Simulation summary

r2SCAN ΔSCF run on wurtzite aluminum nitride (P63mc, hexagonal), Ge–Zn complex (Ge_Al–Zn_Al), charge 0, atom: N with 1 Ge at 1.83 Å, 2 Al at 1.88 to 1.89 Å and 1 Zn at 2.06 Å, 1.8 Å from the defect (remark: such values missed their lab check) finished: change in nitrogen 1s binding energy from its perfect-crystal value = 0.27 eV, initial-state N 1s binding-energy shift with respect to the pristine crystal = 0.54 eV, core-hole screening component of the nitrogen 1s XPS chemical shift vs. the defect-free crystal = -0.27 eV